Computed values

* Be4Hf3LuGe4 (space group P-6m2, #187): PBEsol atomic volume 14.8 Å^3/atom
* InIrTaLi (space group F-43m, #216): r2SCAN heat of formation -0.50 eV atom⁻¹